reaction Ni(Me-amd)* + H* → Ni* + HMe-amd* on Ni/Si-terminated NiSi(010) (axes b < a < c), HMe-amd: N,N'-dimethylacetamidine, Me-amd: N,N'-dimethylacetamidinate; r2SCAN+rVV10//rev-vdW-DF2 (remark: the same calculation in rev-vdW-DF2 missed its lab check; the saddle is only one stage's, and another may be higher; DFT didn't follow the whole path); barrier height from the separately adsorbed reactants 1.42 eV